According to TASK on r2SCAN+rVV10 geometries, a shorted capacitor of wurtzite Al0.67Sc0.33N (0001) between Mo(110) electrodes (8 cation planes thick, ordered alloy with zigzag chains of the rarer cation, bcc Mo strained to fit the film, abrupt single-domain model, with 1/3 N added for each outermost cation at its top interface, polarized toward the top interface) (remark: not checked against measurements) has a Φn(top interface) − Φn(stoichiometric top interface) of 0.16 eV.

According to LDA on r2SCAN+rVV10 geometries, a short-circuited metal-ferroelectric-metal capacitor with (001)-oriented Pca21 Hf₀.₅Zr₀.₅O₂ and RuAl(110) electrodes (8 cation planes thick, ordered alloy, CsCl-type RuAl strained to fit the film, abrupt single-domain model, polarization counted from cubic fluorite, with 1/2 O removed and 1/2 N added for each outermost cation at its top interface, polarized toward the top interface) (remark: not checked against measurements) has a Φn(top interface) − Φn(stoichiometric top interface) of -0.02 eV.

According to RPBE on r2SCAN+rVV10 geometries, a shorted capacitor of polar (Pca21) Hf0.5Zr0.5O2 (111) between Ir(111) electrodes (6 cation planes thick, ordered alloy, fcc Ir strained to fit the film, abrupt single-domain model, polarization counted from cubic fluorite, with 1/2 N added for each outermost cation at its top interface, polarized toward the top interface) (remark: not checked against measurements) has a Φn(top interface) − Φn(stoichiometric top interface) of 0.02 eV.

According to RPBE on r2SCAN+rVV10 geometries, the Pt(111)/wz-AlN(0001)/Pt(111) heterostructure under short-circuit conditions (8 cation planes thick, fcc Pt strained to fit the film, single domain, with 1/3 O added for each outermost cation at its top interface, polarized away from the top interface) (remark: not checked against measurements; an electrode reconstructed; an interface reacted; an electrode reconstructed in the reference capacitor) has a Φn(top interface) − Φn(stoichiometric top interface) of -0.14 eV.

According to TASK on r2SCAN+rVV10 geometries, a zero-bias MIM junction of FE HfO₂(001) (Pca2_1) with W(110) on both sides (8 cation planes thick, bcc W strained to fit the film, abrupt single-domain model, polarization counted from cubic fluorite, with 1/2 H added for each outermost cation at its top interface, polarized away from the top interface) (remark: not checked against measurements) has a Φn(top interface) − Φn(stoichiometric top interface) of 0.17 eV.

At the r2SCAN+rVV10 level, a shorted capacitor of polar (Pca21) ZrO2 (001) between Ti-ended TiN(111) electrodes (8 cation planes thick, rock-salt TiN strained to fit the film, abrupt single-domain model, polarization counted from cubic fluorite, with 1/2 O removed for each outermost cation at its top interface, polarized toward the top interface) (remark: not checked against measurements; a band edge is near the Fermi level in r2SCAN+rVV10, so carriers may spill into the film; electrons in the film probably pin an interface's barrier; a band edge is near the Fermi level in r2SCAN+rVV10, so carriers may spill into the film in the reference capacitor; electrons in the film probably pin an interface's barrier in the reference capacitor) shows a Φn(top interface) − Φn(stoichiometric top interface) of -0.03 eV.

At the TASK on r2SCAN+rVV10 geometries level, a zero-bias MIM junction of FE Hf₀.₅Zr₀.₅O₂(001) (Pca2_1) with Mo(110) on both sides (8 cation planes thick, ordered alloy, bcc Mo strained to fit the film, abrupt single-domain model, polarization counted from cubic fluorite, with Mo in place of all the outermost cations and 1 O added for each outermost cation at its top interface, polarized toward the top interface) (remark: not checked against measurements) shows a Φn(top interface) − Φn(stoichiometric top interface) of 1.01 eV.

At the r2SCAN+rVV10 level, a short-circuited TiN(111)/HfO₂(001)/TiN(111) capacitor with a polar Pca2_1 film and Ti-terminated electrodes (8 cation planes thick, rock-salt TiN strained to fit the film, abrupt single-domain model, polarization counted from cubic fluorite, with 1 O added for each outermost cation at its top interface, polarized away from the top interface) (remark: not checked against measurements) shows a Φn(top interface) − Φn(stoichiometric top interface) of 0.40 eV.